Simulation summary

When Zn at an Nb site in a-NbN (site average) is calculated with RPBE on r2SCAN geometries (remark: not checked against measurements; a learned potential made the glass; only 1 site gave a value; sites were chosen for an easy hop of the host's atom), the binding energy to a neighboring Nb vacancy (positive = attractive) is 0.02 eV, the vacancy-mediated migration barrier into an adjacent Nb vacancy is 0.13 eV and the vacancy-mechanism activation energy referenced to Nb self-diffusion, ΔE_m − E_b with E_b positive for attraction is -1.97 eV.